{"formula": "WC-type WN", "xc": "mBEEF", "theoretical bandgap [eV]": 0.0}
{"formula": "InPd4Lu", "sg": "F-43m, no. 216", "xc": "HSE", "theoretical bandgap [eV]": 0.0}